DFT results

HSE06 hybrid DFT run on (001) Zn2NI surface [Pnma], 11.8 Å thin film finished: surface energy γ = 0.7 J/m²
r2SCAN meta-GGA run on (100) SiS2 surface [Pna21], 11.7 Å thin film finished: surface energy γ = 0.7 J/m²
mBEEF run on (110) ScRu2Bi surface [Fm-3m], 4.5 Å thin film (remark: doubtful: it includes the strain energy of another functional's geometry) finished: surface energy γ = 1.5 J/m²
HSE06 hybrid DFT run on (001) Zr2O surface [P42/mnm], 9.8 Å thin film (remark: doubtful: it includes the strain energy of another functional's geometry) finished: surface energy γ = 1.9 J/m²
GGA-PBEsol run on (100) YPdAuAg surface [I-4m2], 8.3 Å thin film finished: surface energy γ = 1.3 J/m²
r2SCAN+rVV10 run on (110) cubic BaF2 surface, 10.9 Å thin film finished: surface energy γ = 0.6 J/m²; vs experiment: BaF2 (Fm-3m): surface energy = 0.28 J/m² (experimental)
PET-OMAD-S (machine-learned potential) run on (010) LaY5Bi6 surface [C2/m], 6.7 Å thin film finished: surface energy γ = 1.0 J/m²
r2SCAN meta-GGA run on CaAg2S2 [P-3m1], (11-20) surface, 10.3 Å film finished: surface energy γ = 0.7 J/m²
SevenNet-l3i5 (machine-learned potential) run on (110) TaCu2Al surface [P4mm], 6.0 Å thin film finished: surface energy γ = 1.7 J/m²
PET-OMat-S (machine-learned potential) run on (110) WMn2Si surface [Fm-3m], 6.1 Å thin film finished: surface energy γ = 2.6 J/m²
r2SCAN meta-GGA run on (100) LiSrBi surface [P4/nmm], 7.2 Å thin film finished: surface energy γ = 0.7 J/m²
r2SCAN meta-GGA run on (110) Fe4Ge surface [I4/m], 8.7 Å thin film (remark: doubtful: it includes the strain energy of another functional's geometry) finished: surface energy γ = 2.7 J/m²
PET-OMAD-S+D3(BJ) (machine-learned potential) run on (11-20) delafossite ScCuO2 surface [R-3m], 9.6 Å thin film finished: surface energy γ = 1.5 J/m²
HSE06 hybrid DFT run on (110) MgPt8 surface [I4/mmm], 17.6 Å thin film (remark: doubtful: it includes the strain energy of another functional's geometry) finished: surface energy γ = 2.0 J/m²
optB88-vdW run on (111) Li2PtH6 surface [Fm-3m], 7.6 Å thin film (remark: doubtful: it includes the strain energy of another functional's geometry) finished: surface energy γ = 0.3 J/m²
SOGGA run on (010) Ba2CaAg2S4 surface [C2/m], 8.1 Å thin film (remark: doubtful: it includes the strain energy of another functional's geometry) finished: surface energy γ = 0.9 J/m²
PET-OMat-S (machine-learned potential) run on (100) Ag4In5 surface [C2/m], 15.0 Å thin film finished: surface energy γ = 0.5 J/m²
HSE06 hybrid DFT run on (001) Li2O surface [P42/mnm], 12.2 Å thin film finished: surface energy γ = 1.2 J/m²
r2SCAN meta-GGA run on (010) TiW surface [Cmme], 9.1 Å thin film finished: surface energy γ = 2.6 J/m²
GGA-PBEsol run on (101) NbRh surface [P4/mmm], 9.1 Å thin film finished: surface energy γ = 2.5 J/m²
r2SCAN meta-GGA run on (001) Nb8V2Mo surface [C2/m], 10.6 Å thin film finished: surface energy γ = 2.7 J/m²
r2SCAN meta-GGA run on (100) LaAg2Si2 surface [I4/mmm], 4.3 Å thin film finished: surface energy γ = 1.3 J/m²
r2SCAN meta-GGA run on Ta4Au [Fmmm], (001) surface, 11.3 Å film finished: surface energy γ = 2.5 J/m²
MS-B86bl run on (100) AgPS surface [Pnma], 17.7 Å thin film (remark: doubtful: it includes the strain energy of another functional's geometry) finished: surface energy γ = 0.1 J/m²